Computed values

We ran r2SCAN on ordered Hg0.25Zn0.75Te (R3m, No. 160) and found that its ρ is 6.232 g/cm³, its average nearest-neighbor distance is 2.667 angstrom, its lattice constant a is 4.397 angstrom, its lattice parameter c is 43.30 angstrom and its average nearest-neighbor distance at the 4-coordinate Te site is 2.700 angstrom. When Ta3NbW2Ag2 (Pmm2, No. 25) is calculated with r2SCAN, the ρ is 14.62 g/cm³, the average nearest-neighbor distance is 2.788 angstrom, the lattice constant a is 3.286 angstrom, the b is 6.578 angstrom, the lattice parameter c is 6.408 angstrom and the average nearest-neighbor distance at the 8-coordinate Ag site is 2.889 angstrom. We ran HSE06 on Tl2KGaF6 (Fm-3m) and found that its ρ is 5.954 g/cm³, its average nearest-neighbor distance is 2.221 angstrom, its lattice constant a is 8.898 angstrom and its average nearest-neighbor distance at the 12-coordinate Tl site is 3.162 angstrom. We ran r2SCAN on Ti2MnFeRu4 (I4/mmm, No. 139) and found that its ρ is 9.185 g/cm³, its average nearest-neighbor distance is 2.618 angstrom, its lattice constant a is 6.013 angstrom, its lattice parameter c is 6.108 angstrom and its average nearest-neighbor distance at the 8-coordinate Ti site is 2.618 angstrom. When AgAuCuSbS4 (P222, No. 16) is calculated with PBEsol, the ρ is 4.833 g/cm³, the average nearest-neighbor distance is 2.436 angstrom, the lattice constant a is 5.496 angstrom, the lattice parameter c is 6.358 angstrom and the average nearest-neighbor distance at the 4-coordinate S site is 2.495 angstrom. When In6AsP2Sb3 (C2/m, No. 12) is calculated with PBEsol, the ρ is 6.816 g/cm³, the average nearest-neighbor distance is 2.809 angstrom, the lattice constant a is 6.897 angstrom, the b is 11.94 angstrom, the lattice parameter c is 7.413 angstrom and the β (conventional cell) is 108.0 degrees. When SrPtSO6 (P312, No. 149) is calculated with r2SCAN, the ρ is 6.103 g/cm³, the average nearest-neighbor distance is 1.807 angstrom, the lattice constant a is 4.930 angstrom, the lattice parameter c is 5.309 angstrom and the average nearest-neighbor distance at the 6-coordinate S site is 1.681 angstrom. We ran HSE06 on KRb3Sr4Bi2As2 (Imm2) and found that its ρ is 3.830 g/cm³, its average nearest-neighbor distance is 3.303 angstrom, its lattice constant a is 7.875 angstrom, its b is 7.988 angstrom, its lattice parameter c is 16.73 angstrom and its mean bond length at the Bi site for 5-fold coordination is 3.415 angstrom. We ran r2SCAN on Hg2Ge2Bi3As (C2, No. 5) and found that its ρ is 8.166 g/cm³, its average nearest-neighbor distance is 2.635 angstrom, its lattice constant a is 13.66 angstrom, its b is 6.354 angstrom, its lattice parameter c is 6.516 angstrom and its β (conventional cell) is 116.1 degrees. We ran r2SCAN on TiNbNi (Fmmm, No. 69) and found that its ρ is 7.333 g/cm³, its average nearest-neighbor distance is 2.524 angstrom, its lattice constant a is 4.905 angstrom, its b is 8.185 angstrom, its lattice parameter c is 9.001 angstrom and its average nearest-neighbor distance at the 15-coordinate Nb site is 2.962 angstrom. When CdHg2Zn3S6 (Pmm2) is calculated with r2SCAN, the ρ is 5.550 g/cm³, the average nearest-neighbor distance is 2.413 angstrom, the lattice constant a is 3.961 angstrom, the b is 3.963 angstrom, the lattice parameter c is 17.19 angstrom and the average nearest-neighbor distance at the 4-coordinate S site is 2.448 angstrom. We ran HSE06 on ZnGa2SiAs3P (Cm) and found that its ρ is 4.690 g/cm³, its average nearest-neighbor distance is 2.348 angstrom, its lattice constant a is 7.920 angstrom, its b is 7.923 angstrom, its lattice parameter c is 6.774 angstrom and its β (conventional cell) is 125.5 degrees.